First-principles data

Fe2Au3Ge in No. 194 was studied in r2SCAN-L, where its net magnetization equals 1.03 Bohr magnetons per atom.
Within rev-vdW-DF2, Ge2MnTe4 in R-3m is found to have an electronic density of states near the Fermi level (within about 0.2 eV) of 0.550 states/eV per atom, a spin polarisation of the electronic states near the Fermi level of 10.98 % and a largest atomic spin magnetic moment of 3.171 Bohr magnetons.